Computed values

We ran transition-state theory on rev-vdW-DF2//r2SCAN+rVV10 on dicarbonyl(methylcyclopentadienyl)(nitrosyl)molybdenum adsorbed on a full inhibitor layer of butanethiol (bound by BuSH → C4H9S* + ½ H2; 6.1 per nm²), less one molecule per cell, on bare (110) face of tungsten (A = 1.48 nm² per cell) (remark: not checked against measurements; it binds more strongly between the inhibitors; the reference layer relaxed to a lower form; with estimated vibrations) and found that its lg(k_des/s⁻¹), molecular desorption, T = 150 °C is 12.6.

When the reaction [C6H6O3P]* + Ru(tmm)(CO)3 → [C6H6O3P]Ru(tmm)(CO)2* + CO (Ru(tmm)(CO)3 = tricarbonyl(trimethylenemethane)ruthenium) at a full inhibitor layer of phenylphosphonic acid (bound by PhPO3H2 → PC6H6O3* + ½ H2; 4.5 per nm²) on bare TiN(100) (1.78 nm² cell, gas at 10 Pa) is calculated with transition-state theory on r2SCAN+rVV10 (remark: not checked against measurements; from a constrained structure, not a true saddle; its electronic state is in doubt; the final products' energy is unknown; with estimated vibrations), the log10(r_net / s⁻¹) per site at 150 °C, competing reactions neglected is -64.9, the log10(r_net / s⁻¹) per site at 250 °C, competing reactions neglected is -53.0 and the log10(r_net / s⁻¹) per site at 350 °C, competing reactions neglected is -44.8.

We ran transition-state theory on r2SCAN+rVV10 on dimethylbis(methylcyclopentadienyl)hafnium adsorbed on a full inhibitor layer of aniline (bound by aniline → C6H6N* + ½ H2; 1.9 per nm²), less one molecule per cell, on bare Ru(0001) (1.57 nm² cell) (remark: not checked against measurements; with estimated vibrations) and found that its Arrhenius activation energy of molecular desorption at 250 °C is 2.50 eV, its log10 of the frequency factor for molecular desorption in s⁻¹ at 250 °C is 19.7, its lg(k_des/s⁻¹), molecular desorption, T = 150 °C is -10.1, its lg(k_des/s⁻¹), molecular desorption, T = 250 °C is -4.4 and its lg(k_des/s⁻¹), molecular desorption, T = 350 °C is -0.5.

When the reaction Hf(NEtMe)4 → HfC12H32N4(H)* (in which the surface's O-H bond parts, with what it took from the surface in brackets; Hf(NEtMe)4 = tetrakis(ethylmethylamido)hafnium) at a full inhibitor layer of butylphosphonic acid (bound by BuPO3H2 + OH* → PC4H10O3* + H2O; 3.3 per nm²), less one molecule per cell, on amorphous HfO₂ surface with an OH density of 6.7 nm⁻² (10 Pa gas pressure, 1.19 nm² cell) is calculated with transition-state theory on rev-vdW-DF2//r2SCAN+rVV10 (remark: not checked against measurements; from a constrained structure, not a true saddle; one patch of a glass that a learned potential made; with estimated vibrations), the log10 of the reverse rate constant in s⁻¹ at 250 °C is 7.0.

When the reaction Si-H* + MoO2Cl2 → Si-Cl* + MoHO2Cl on Si(110), with one H on each top Si atom (1.25 nm² cell, gas at 10 Pa) is calculated with transition-state theory on r2SCAN+rVV10 (remark: this method missed its lab check on sticking probabilities), the Arrhenius activation energy at 250 °C, relative to the adsorbed state is 1.31 eV, the log10(k/s⁻¹) from the adsorbed state at 250 °C is -0.7, the log10 of the reverse rate constant in s⁻¹ at 250 °C is 4.0 and the log10 of the reaction probability per surface collision at 250 °C is -14.7.

We ran transition-state theory on HSE06-D3(BJ)//r2SCAN+rVV10 on the reaction MoOCl4 → MoOCl3* + Cl* on amorphous SiO2 with 4.1 F per nm² (1.45 nm² cell, gas at 10 Pa) (remark: r2SCAN+rVV10 missed its lab check on sticking probabilities; one patch of a glass that a learned potential made; the slab has a lower form; with estimated vibrations) and found that its log10(k/s⁻¹) from the adsorbed state at 250 °C is -15.3.

We ran HSE06-D3(BJ)//r2SCAN+rVV10 on the reaction Si2H6 → SiH2(SiH3)* + H* (with one of the surface's OH pulled off it and onto the Si, so that the unit has no bond to the surface) on amorphous Al₂O₃ surface with an OH density of 7.2 nm⁻² (A = 1.11 nm² per cell) (remark: r2SCAN+rVV10 missed its lab check on barriers; a lower path may exist; one patch of a glass that a learned potential made; the saddle may be that of another motion; the slab has a lower form) and found that its transition-state energy relative to the separated reactants is 0.68 eV.

We ran transition-state theory on r2SCAN+rVV10 on the reaction Ru(tmm)(CO)3 → Ru(tmm)(CO)2* + CO (Ru(tmm)(CO)3 = tricarbonyl(trimethylenemethane)ruthenium) on β-Si3N4(0001) with 6.0 Cl and 6.0 NH per nm² (1.50 nm² cell, gas at 10 Pa) (remark: this method missed its lab check on sticking probabilities) and found that its log10(r_net / s⁻¹) per site at 150 °C, competing reactions neglected is -17.7, its log10(r_net / s⁻¹) per site at 250 °C, competing reactions neglected is -14.1, its log10(r_net / s⁻¹) per site at 350 °C, competing reactions neglected is -11.7 and its log10(r_net / s⁻¹) per site at 450 °C, competing reactions neglected is -9.9.

We ran RPBE//r2SCAN+rVV10 on the reaction HfCp2Me2 → C12H15Hf* + H* (by C-H scission; HfCp2Me2 = bis(cyclopentadienyl)dimethylhafnium) on bare Co(0001) (0.84 nm² cell) (remark: r2SCAN+rVV10 missed its lab check on barriers; crowded by its periodic images) and found that its energy barrier with respect to the adsorbed state is 1.72 eV and its transition-state energy relative to the separated reactants is 2.24 eV.

When the reaction Mo(PhEt)2 → C16H19Mo* + H* (by C-H scission; Mo(PhEt)2 = bis(ethylbenzene)molybdenum) on bare (111) face of copper (A = 1.48 nm² per cell) is calculated with r2SCAN+rVV10 (remark: not checked against measurements; a structure isn't fully relaxed), the reaction energy from the separated reactants to the adsorbed products is -1.86 eV.

We ran transition-state theory on optB88-vdW//r2SCAN+rVV10 on the reaction [C4H9O3P]H* + MoF6 → [C4H9O3P]MoF5* + HF at a full inhibitor layer of butylphosphonic acid (bound by BuPO3H2 → PC4H10O3* + ½ H2; 5.9 per nm²) on bare Mo(110) (1.54 nm² cell, gas at 10 Pa) (remark: not checked against measurements; each molecule is taken to wait as the bound ion; from a constrained structure, not a true saddle; its electronic state is in doubt; the adsorbed precursor is ionized, so this holds only at about one per cell; with estimated vibrations) and found that its Arrhenius activation energy at 400 °C, relative to the adsorbed state is 4.75 eV and its log10(k/s⁻¹) from the adsorbed state at 400 °C is -23.3.